Within r2SCAN on r2SCAN+rVV10 geometries, a surface Hf atom (bonded to 6 O, and to O of the adsorbate; 1.8 Å below the adsorbate-free surface's top heavy atom; one of 2 alike) beside reacted acetic acid (split into C2H3O2 (on Hf) and H (on O)) on monoclinic HfO$_2$($\bar{1}$11) hydroxylated to 2.3 bridged and 2.3 terminal OH groups/nm² (coverage = 0.76/nm2) (remark: other products may be lower) is found to have a Bader atomic charge q(Hf) in the electronic ground state of 2.67 e and a final-state Bader charge of Hf, including the core-hole charge of 2.82 e.
Hf replacing W at the peak of the γ-surface path for a 1/2[11$\bar{1}$] displacement on (112) in W (Im$\bar{3}$m) was studied in r²SCAN, where its Q$_{Bader}$(Hf), site nearest the fault plane equals 1.28 e, its nearest-neighbour distance of Hf at the site closest to the fault plane equals 2.777 Å, its hafnium Bader net charge away from the fault (bulk-like site) equals 1.30 e, its distance between Hf and its closest neighboring atom, far from the fault equals 2.786 Å and its relaxation volume far from the fault equals 3.6 Å³.